Simulation summary

Al2GaScN4 [#111], (001) in-plane biaxial strain of +0.5% by r2SCAN -> strain component in the direction normal to (001) -0.613 %
W3Ta2HfC6 [#123] by HSE06 -> E_form -0.27 eV per atom